Calculated properties

formula & space group & system & method & result \\
\hline
Cu2CN2 & I4/mmm & -1.5% biaxial strain in the (100) plane & vdW-DF-cx & volume per atom 12.0 Å3/atom \\
SnNF & F-43m & - & GW (G₀W₀@PBE) & calculated direct band gap 0.818 eV \\
Li2NbPO6 & R3 & - & SevenNet-l3i5 (machine-learned potential) & volume per atom 10.0 Å3/atom \\
Zn7S4Se3 & R3m & (0001)-plane biaxial strain: +1.5% & DFT-PBEsol & volume per atom 21.0 Å3/atom \\
SnSi5 & P3m1 & - & DFT-PBEsol & frequency of the lowest Γ-point optical mode (negative values denote imaginary frequencies) 65.96 cm⁻¹ \\
WMoS2Se2 & Pm & +1.5% uniaxial strain along [100] & PBE+D3(BJ) & static relative permittivity 13.7 \\
Ta5Ti2C6Si & R3m & using the Ta5V2C6Si cell parameters & DFT-PBEsol & density of states within about 0.4 eV of the Fermi energy 0.388 states/eV per atom \\
CuPt-ordered In0.5Ga0.5Sb & - & - & DFT-PBE & frequency of the lowest Γ-point optical mode (negative values denote imaginary frequencies) 37.03 cm⁻¹ \\
InGaPAs & P3m1 & -1% uniaxial strain along [0001] & DFT-PBE & frequency of the lowest Γ-point optical mode (negative values denote imaginary frequencies) 52.03 cm⁻¹ \\
Al6P5As & P3m1 & - & DFT-PBE & electron effective mass m* 0.35 mₑ \\
Sn2Ge3SiN8 & Cm & +1.5% biaxial strain in the (001) plane & DFT-PBEsol & calculated band gap Eg 0.98 eV \\
Cd2HgS3 & I-4m2 & +1% biaxial strain in the (001) plane & Stillinger-Weber (force field) & volume per atom 25.2 Å3/atom \\